First-principles data

gas-phase dissociative ionization e⁻ + Zn(EtCp)2 → Zn(EtCp) + EtCp⁺ + 2 e⁻
functional: B2GP-PLYP-D3(BJ)//ωB97X-D3(BJ)
remark: not checked against measurements; a ground state's spin is unsure
thermodynamic threshold (T = 0 K): 10.41 eV

the gas-phase ion-pair formation e⁻ + FeO(OH)2 → Fe(OH)2⁺ + O⁻ + e⁻
functional: CCSD(T)//ωB97X-D3(BJ)
remark: not checked against measurements; some of this molecule's thresholds have a large triples correction
thermodynamic threshold (T = 0 K): 10.59 eV

gas-phase dissociative ionization e⁻ + Ir(NMe2)2 → Ir(NMe2) + NMe2⁺ + 2 e⁻
functional: r2SCAN-D4//ωB97X-D3(BJ)
remark: not checked against measurements; a ground state's spin is unsure; the ion is taken intact, though it has a lower isomer
thermodynamic threshold (T = 0 K): 12.04 eV

gas-phase DEA reaction Ti(O)H + e⁻ → TiH⁻ + O
functional: r2SCAN-D4//ωB97X-D3(BJ)
remark: not checked against measurements
thermodynamic threshold (T = 0 K): 6.50 eV